According to HSE06 ΔSCF on r²SCAN+rVV10 geometries, a surface Mg atom (bonded to 5 O; 2.2 Å below the adsorbate-free surface's top heavy atom) beside intact adsorbed SiCl4 on bare (100) face of MgO (adsorbed at an areal density of 0.71/nm²) (remark: its lab check passed, but had no case like this; a bond of the surface opens) has a XPS chemical shift of Mg 2p3/2 from the substrate component of 0.50 eV.